Relaxed structures from a DFT study of Mg on Hf's site next to Y on Hf's site in HfZrO4 (Pc); polar orthorhombic phase, Hf and Zr in alternate (001) planes

They can include metastable forms, forms that only their symmetry keeps from distorting, and reference structures, such as a clean host or a free molecule. Many lattices were held, and may come from another functional. Learned potentials proposed many of the starting structures, and made any amorphous part.

A supercell with the defect (22 Hf, 1 Mg, 96 O, 1 Y and 24 Zr atoms, net moment 1 μB), relaxed in HSE06:
144
Lattice="-5.2731 -10.1022 5.0861 -5.25 5.0511 -10.1482 5.2808 -5.0511 -10.1641" pbc="T T T"
Zr -0.133 -1.207 -17.776
O -1.409 -4.867 -16.494
O -1.41 0.237 -16.462
O -0.705 -2.168 -15.954
Hf -2.43 -6.213 -15.225
Hf 0.173 -3.853 -15.235
Hf -2.456 -1.163 -15.238
O -3.825 -5.24 -13.962
O -1.214 -4.853 -13.978
O -3.817 -0.127 -13.96
O -1.167 0.155 -13.965
O -4.547 -7.912 -13.399
O -1.898 -7.237 -13.436
O -4.551 -2.863 -13.403
O 0.717 -2.826 -13.447
O -1.93 -2.166 -13.406
Zr -2.774 -8.903 -12.658
Zr -5.431 -6.229 -12.675
Zr -0.146 -6.223 -12.705
Zr -2.779 -3.861 -12.694
Zr 2.475 -3.836 -12.691
Zr -0.132 -1.188 -12.679
Zr -2.7 1.101 -12.674
O -4.045 -10.288 -11.399
O -1.402 -9.932 -11.408
O -4.038 -5.244 -11.412
O 1.236 -5.244 -11.412
O -1.396 -4.879 -11.435
O 3.858 -4.853 -11.382
O -3.963 -0.262 -11.372
O -1.376 0.171 -11.389
O -3.389 -7.891 -10.874
O -6.106 -7.27 -10.869
O -0.723 -7.273 -10.904
O 1.921 -2.848 -10.901
O -5.967 -2.178 -10.856
O -0.709 -2.201 -10.864
O -3.308 -2.9 -10.823
O -3.295 2.19 -10.844
Hf 0.202 -8.927 -10.153
Hf -2.443 -6.224 -10.161
Hf 0.191 -3.885 -10.172
Hf -5.058 1.188 -10.183
Hf -2.447 -11.276 -10.137
Hf -5.093 -8.931 -10.147
Hf 2.802 -6.252 -10.13
Hf -5.054 -3.853 -10.148
Hf -2.428 -1.198 -10.109
O -3.818 -10.261 -8.889
O -1.179 -9.922 -8.896
O -3.853 -5.258 -8.904
O 1.422 -5.23 -8.917
O -6.49 -4.854 -8.878
O -1.19 -4.885 -8.925
O 4.053 -4.848 -8.867
O -3.798 -0.166 -8.876
O -6.44 0.206 -8.89
O -1.17 0.178 -8.902
O 0.705 -7.929 -8.36
O -7.244 -7.26 -8.382
O -1.935 -7.247 -8.377
O -4.547 -2.858 -8.354
O 0.761 -2.868 -8.423
O -1.93 -12.246 -8.329
O -4.586 -7.933 -8.335
O 3.302 -7.197 -8.281
O -7.194 -2.161 -8.325
O -4.53 2.181 -8.336
O -1.856 -2.184 -8.248
Zr 2.461 -3.927 -7.66
Zr -0.04 -1.149 -7.677
Zr -0.149 -11.278 -7.612
Zr -2.776 -8.919 -7.608
Zr 2.475 -8.915 -7.602
Zr -5.438 -6.253 -7.609
Zr -0.156 -6.237 -7.612
Zr -2.785 -3.91 -7.627
Zr -8.068 -3.836 -7.576
Zr -5.411 -1.161 -7.614
Zr -2.754 1.16 -7.576
O 1.303 -5.309 -6.402
O -1.454 -4.966 -6.399
O -4.099 -0.114 -6.361
O -4.037 -10.288 -6.323
O 1.219 -10.284 -6.338
O -1.407 -9.923 -6.333
O -4.075 -5.299 -6.349
O -9.285 -5.203 -6.26
O -6.673 -4.854 -6.325
O -1.292 0.081 -6.349
O -0.716 -12.295 -5.783
O -3.348 -7.923 -5.79
O 1.925 -7.937 -5.762
O -6.008 -7.253 -5.8
O -0.709 -7.26 -5.789
O -3.291 -3.01 -5.836
O -8.615 -2.84 -5.772
O 1.625 -2.691 -5.802
O 0.171 -2.432 -5.809
O -5.952 -2.184 -5.788
O -3.326 2.181 -5.773
Hf -2.443 -11.288 -5.071
Hf -5.074 -8.911 -5.074
Hf 0.185 -8.926 -5.061
Hf -2.46 -6.228 -5.074
Mg 0.097 -4.306 -5.131
Hf -5.051 -3.882 -5.094
Hf 0.181 -13.951 -5.025
Hf -7.692 -6.164 -5.029
Y -2.545 -1.191 -4.981
O -3.821 -10.274 -3.808
O -1.203 -9.927 -3.804
O -9.087 -5.208 -3.769
O -3.858 -5.248 -3.817
O -6.453 -4.863 -3.799
O -1.244 -4.907 -3.803
O -3.927 -0.102 -3.752
O -1.213 0.259 -3.747
O -1.937 -12.289 -3.265
O -4.557 -7.925 -3.263
O -7.189 -7.236 -3.267
O -1.922 -7.231 -3.258
O -4.466 -2.812 -3.338
O -1.76 -2.24 -3.148
Zr -2.763 -3.906 -2.554
Zr -2.771 -8.883 -2.518
Zr -5.424 -6.245 -2.52
Zr -0.145 -6.196 -2.538
O 0.7 -2.981 -2.461
Zr -0.212 -1.089 -2.412
O -3.982 -10.244 -1.252
O -4.033 -5.236 -1.261
O -1.378 -9.879 -1.247
O -1.381 -4.846 -1.246
O -3.355 -7.897 -0.687
O -5.998 -7.272 -0.713
O -3.344 -2.87 -0.715
O -0.705 -2.094 -0.5
Hf -2.437 -11.169 0.04
Hf -5.105 -8.944 0.018
Hf -2.442 -6.218 0.016
O -3.887 -10.321 1.314
O -3.834 -5.235 1.269
O -4.57 -7.923 1.828
